Compound & Space group & Method & Result \\
\hline
F7 Si1 Y1 & P2_1 & DFT-r2SCAN & hole mass (at 27° from a) 22 m_e \\
Am1 Ba2 O6 Pa1 & R-3m & DFT-r2SCAN & hole mass (in the ab plane) 12 m_e \\
C12H36Br2P4Tc & I-42m & r2SCAN+rVV10 & hole mass (in the ab plane) 11 m_e; hole mass (along c) 8.2 m_e \\
C14H19BF2O3 & P-1 & r2SCAN+rVV10 & hole mass (at 8° from a) 5.5 m_e; hole mass (at 5° from [01−1]) 13 m_e; hole mass (at 25° from [011]) 42 m_e \\
Gd1 K3 P2 & Ibam & r2SCAN+rVV10 & hole mass (along c) 0.50 m_e; hole mass (along a) 2.8 m_e; hole mass (along b) 22 m_e \\
Au1 H1 S1 & Aem2 & r2SCAN+rVV10 & hole mass (along c) 0.19 m_e; hole mass (along b) 0.46 m_e; hole mass (along a) 1.6 m_e \\
Cr1 F5 Mg1 & P2_12_12_1 & r2SCAN+U & hole mass (along b) 18 m_e; hole mass (along c) 31 m_e; hole mass (along a) 32 m_e \\
Cs3Ge2Br7 & I4/mmm & r2SCAN+rVV10 & hole mass (in the ab plane) 0.10 m_e \\
Ni2 O6 W1 Zn1 & R3 & r2SCAN+U & hole mass (in the ab plane) 2.6 m_e \\
Cs1 F2 & I4/mmm & DFT-r2SCAN & hole mass (in the ab plane) 28 m_e; hole mass (along c) 9.5 m_e \\
Cu2 La1 O2 Pr1 S2 & P4mm & DFT-r2SCAN & hole mass (in the ab plane) 0.91 m_e; hole mass (along c) 5.3 m_e \\
Ge2 Ni1 Pt1 Ti2 & Pm & DFT-r2SCAN & hole mass (along b) 1.1 m_e; hole mass (along a) 1.5 m_e; hole mass (normal to the ab plane) 14 m_e \\
H1 Mg2 N1 & I4_1/amd & DFT-r2SCAN & hole mass (in the ab plane) 2.9 m_e; hole mass (along c) 1.4 m_e \\
F12 Ni1 Sb2 & P-1 & r2SCAN+U+rVV10 & hole mass (at 2° from a) 30 m_e \\
C26H32B2N2P2 & P-1 & r2SCAN+rVV10 & hole mass (at 21° from the normal to the ac plane) 9.9 m_e; hole mass (at 17° from [101]) 16 m_e; hole mass (at 19° from [10−1]) 24 m_e \\
O9 Se2 V2 & P2_1/c & DFT-r2SCAN & hole mass (at 10° from the normal to the ab plane) 1.7 m_e; hole mass (along b) 4.8 m_e; hole mass (at 10° from a) 12 m_e \\
At2 Ge1 & P-3m1 & r2SCAN+rVV10 & hole mass (in the ab plane) 0.78 m_e; hole mass (along c) 0.84 m_e \\
NaLi3(NH2)4 & I-4 & DFT-r2SCAN & hole mass (in the ab plane) 3.5 m_e \\
O3 Sc1 Y1 & R-3 & DFT-r2SCAN & hole mass (in the ab plane) 2.8 m_e; hole mass (along c) 5.0 m_e \\
C8H8O3S & P21/c & r2SCAN+rVV10 & hole mass (at 12° from [10−1]) 18 m_e; hole mass (along b) 22 m_e \\
H8 I1 N4 P1 & P4/nbm & r2SCAN+rVV10 & hole mass (in the ab plane) 8.8 m_e; hole mass (along c) 0.64 m_e \\
Sr2TbPaO6 & P21/c & DFT-r2SCAN & hole mass (along b) 1.4 m_e; hole mass (at 4° from a) 1.7 m_e; hole mass (at 4° from the normal to the ab plane) 3.3 m_e \\
SrMgOsO6 & P312 & DFT-r2SCAN & hole mass (in the ab plane) 9.9 m_e; hole mass (along c) 4.8 m_e \\
Li2 Mn1 S4 Zr1 & P2/m & DFT-r2SCAN & hole mass (along b) 0.64 m_e; hole mass (along [101]) 0.82 m_e; hole mass (along [10−1]) 6.3 m_e \\
Au2 K1 S4 Sb1 & I222 & r2SCAN+rVV10 & hole mass (along b) 0.39 m_e; hole mass (along c) 0.65 m_e; hole mass (along a) 1.8 m_e \\
Be1 F6 Hg1 Rb1 & C2 & DFT-r2SCAN & hole mass (at 12° from a) 14 m_e; hole mass (at 12° from the normal to the ab plane) 21 m_e \\
Hg2 Mo2 O7 & P-1 & DFT-r2SCAN & hole mass (at 16° from [1−10]) 1.0 m_e; hole mass (at 15° from [10−1]) 3.2 m_e; hole mass (at 12° from [111]) 11 m_e \\
NaTl3Np2Te6 & C2/m & r2SCAN+rVV10 & hole mass (at 4° from the normal to the ab plane) 0.60 m_e; hole mass (along b) 1.7 m_e; hole mass (at 4° from a) 2.0 m_e \\
LiZn(CO3)(OH) & Pmn2_1 & DFT-r2SCAN & hole mass (along b) 1.0 m_e; hole mass (along c) 12 m_e \\
Ag2CdSiTeS3 & Cm & DFT-r2SCAN & hole mass (along b) 0.41 m_e; hole mass (at 18° from the normal to the ab plane) 1.5 m_e; hole mass (at 18° from a) 2.3 m_e \\
Cr1 In2 Mn1 O6 & P1 & r2SCAN+U & hole mass (at 3° from the normal to the ac plane) 1.7 m_e; hole mass (at 5° from c) 4.3 m_e; hole mass (at 5° from a) 22 m_e \\
Ba1 Br2 F2 Pb1 & P4mm & DFT-r2SCAN & hole mass (in the ab plane) 2.5 m_e; hole mass (along c) 13 m_e \\